Calculated properties

Formula, Space group, Method, Density of states within about 0.4 eV of the Fermi level [states/eV per atom]
MoCrNi, Imma, DFT-PBEsol, 1.157